Calculated properties

- Mo2Al [Cmcm]: PBEsol average DOS within approximately ±0.2 eV of the Fermi level 0.562 states/eV per atom, G_Hill 79.28 GPa, Young's modulus E in the Hill approximation 211.5 GPa, isotropically averaged Drude plasma energy 5.247 eV, directionally averaged resistivity–mean free path product 10.74 10⁻¹⁶ Ω m², Hill-averaged Poisson ratio 0.334
- Au1 Cu1 Pt2 [#99]: LDA average DOS within approximately ±0.2 eV of the Fermi level 0.865 states/eV per atom, average Fermi velocity 4.104 10⁵ m/s
- F2 Hf1 O6 P2 [#164]: r2SCAN+D3(BJ) lowest optical phonon frequency at Γ (imaginary shown as negative) 24.60 cm^-1
- Au3Mn2 [I4/mmm]: HSE12 (remark: not the ground state) magnetic moment 1.81 μ_B/atom
- Eu1 Ge3 Pd1 [#107]: PBEsol+U+SOC magnetic moment 1.38 μ_B/atom
- Hg2 Mg1 S5 Zn2 [#160]: PBEsol mean atomic volume 22.2 Å3/atom
- Ag1 Co2 Zr2 [#71], -1.5% biaxial strain in the (001) plane: r²SCAN average DOS within approximately ±0.2 eV of the Fermi level 0.566 states/eV per atom, spin polarization ratio near the Fermi energy 1.38 %, maximum local spin moment 0.918 μ_B, strain-induced change in total energy 5.379 meV per atom, half-trace of the in-plane stress tensor (compression negative) -3.522 GPa
- Mg3Au2Zn [P4/mmm]: PET-OMAD-S (machine-learned potential) mean atomic volume 17.2 Å3/atom